Simulation summary

According to r²SCAN, the interface between largely disordered Cu3Tl and a-ZrO2, with 2 O/nm² at the interface (remark: a learned potential made the glass; this method failed its lab check) has a metal gate effective work function of 4.548 eV.
According to r2SCAN with HSE06 band edges, TiB2 on InP(110) (remark: this method failed a lab check: a barrier's change between two contacts on one III–V crystal; this method failed a lab check: a barrier's change between two nitrides or other such compounds on Si or Ge) has an electron injection barrier of 0.40 eV and a hole injection barrier of 0.94 eV.
At the HSE06 level, cubic Si(110) deposited on cubic SiGe(110), fit 2 (remark: this method missed its lab check) shows a valence-band offset (film minus the substrate) of -0.41 eV and a conduction-band offset (film minus the substrate) of -0.30 eV. As measured, the interface of Si with Si0.5Ge0.5 has a valence band offset of 240 meV (Si0.5Ge0.5's edge is the higher, film, strained, on Si0.75Ge0.25 buffer, error 60 meV, in situ x-ray photoemission) and a conduction band offset of 0.06 eV (in size, film, 298 K, superlattice layers thicker than critical thickness, approximate, I-V transport).
At the r2SCAN+rVV10 with HSE06 band edges level, the 2D heterostructure PtTeSe/SnS shows a conduction-band offset (top layer minus the bottom layer) of -1.119 eV.
According to r2SCAN+rVV10, orthorhombic GeS(100) with an orthorhombic TiGe2(010) overlayer has a minimum distance across the interface d_min of 2.47 Å and an interfacial dipole shift of 0.81 eV.
According to r²SCAN, the interface between RuSc and a-Al2O3 (remark: a learned potential made the glass; this method failed a lab check: effective work function on HfO₂) has a metal gate effective work function of 3.607 eV.
At the r2SCAN+rVV10 level, cubic ZnSe(110) deposited on tetragonal CuAlSe2(110) (remark: this method missed its lab check) shows a conduction-band offset (film minus the substrate) of -0.58 eV.
According to r2SCAN+rVV10, a Ni(111)/ZrSiO4(100) (zircon structure) stack (remark: this method failed a lab check: a work of adhesion's change between two substrates) has an ideal work of separation of 1.09 J m-2, a work of adhesion (limited to the metal's work of cohesion) of 1.09 J m-2 and a Young–Dupré contact angle of 124 °.
According to HSE06 with spin–orbit coupling, the GeSn (Sn content 3.125%)–ZnSe heterointerface (substrate: Ge(110)) (remark: this method failed a lab check: barrier for electrons) has a conduction-band offset (second layer minus the first layer) of 0.110 eV.
At the r2SCAN+rVV10 level, a Rh(001)/SrO(110) (rock salt structure) stack (remark: this method failed a lab check: a work of adhesion's change between two substrates) shows an ideal work of separation of 1.74 J m-2, a work of adhesion (limited to the metal's work of cohesion) of 1.74 J m-2 and a Young–Dupré contact angle of 116 °.
At the r2SCAN+rVV10 with HSE06 band edges level, the 2D heterostructure PtTeS/MoSe2 (remark: this method failed a lab check: barrier for holes) shows a valence-band offset (bottom layer minus the top layer) of 0.680 eV.
According to r2SCAN+rVV10 with HSE06 band edges, cubic Rb2O(111) covered by cubic LuMg(110) (remark: this method failed a lab check: a barrier's change between two metals on one substrate) has an electron injection barrier of 2.03 eV and a hole injection barrier of 0.72 eV.
At the r²SCAN level, the 4H-SiC(0001)–RhBi interface shows an interfacial energy per unit area (γ_int) of 0.97 J m-2.
At the r²SCAN level, Si→P substitution at the NiSi(101)/Si(111) junction interface (2D concentration of 0.97×10¹⁴ atoms per cm²) (remark: an idealized interface; this method failed its lab check) shows an interface segregation energy E_seg with respect to bulk Si of -1.34 eV, an energy of segregation to the interface from within NiSi of -1.21 eV and a change in the conduction-band Schottky barrier with dopant segregation (doped − undoped) of -0.01 eV.
At the r2SCAN+rVV10 with HSE06 band edges level, monolayer MoSe2/W(100) (remark: the sheet didn't stay whole; this method failed a lab check: a barrier's change between two contacts, against spectra) shows an electron injection barrier of 0.819 eV and a hole injection barrier of 0.986 eV.
At the r2SCAN+rVV10 level, monolayer MoSe2/CoSi2(111) shows a work per unit area to rigidly separate the interface of 0.409 J m-2, a sheet-to-surface distance of 3.036 Å, a contact work function of 5.269 eV and a ΔE_vac on adding the sheet of -0.274 eV.
At the r²SCAN level, amorphous La0.9Hf0.1O0.94N0.4 on 4H-SiC (remark: a learned potential made the glass) shows an insulator mass density ρ of 6.049 g/cm3 and an optical dielectric constant of the insulator of 4.835.
At the r2SCAN with HSE06 band edges level, Mg on Si(110) shows an electron injection barrier of 0.48 eV and a hole injection barrier of 0.64 eV. When Mg on Si is measured, the Schottky barrier for electrons is 0.4 eV (300 K) and the Schottky barrier for holes is 0.56 eV (single crystal, (111) face, p-type, C-V).
According to r²SCAN, the interface between largely disordered Pt3Zr and a-ZrO2, with 7 O/nm² at the interface (remark: a learned potential made the glass) has a Φ_m,vac (separated metal slab) of 5.429 eV.
According to r²SCAN, Ge→P substitution at the NiGe(010)/Ge(001) junction interface (2D concentration of 0.78×10¹⁴ atoms per cm²) (remark: the Fermi level reaches a band edge; an idealized interface; this method failed its lab check) has a change in the conduction-band Schottky barrier with dopant segregation (doped − undoped) of -0.01 eV.
According to HSE06 with spin–orbit coupling, the AlAsSb (Sb content 25%)–GaAsSb (Sb content 81.25%) heterointerface (substrate: InP(001)) has a conduction-band offset (second layer minus the first layer) of 0.037 eV, a valence-band offset (first layer minus the second layer) of -0.907 eV, a theoretical energy gap of the first layer of 1.500 eV and a theoretical energy gap of the second layer of 0.630 eV.
According to r2SCAN+rVV10, cubic CeO2(111) with a hexagonal NiSb(0001) overlayer has a minimum distance across the interface d_min of 1.82 Å and an interfacial dipole shift of 0.07 eV.
According to r2SCAN+rVV10, monolayer MoSSe (S side down)/NbN(100) has a work per unit area to rigidly separate the interface of 1.353 J m-2, a sheet-to-surface distance of 2.686 Å, a contact work function of 3.202 eV and a ΔE_vac on adding the sheet of 0.870 eV.
At the r2SCAN+rVV10 with HSE06 band edges level, rhombohedral RbNdS2(0001) covered by fcc Ni(111) (remark: this method failed a lab check: a barrier's change between two metals on one substrate; 4f levels left out) shows an electron injection barrier of 2.80 eV and a hole injection barrier of 0.28 eV.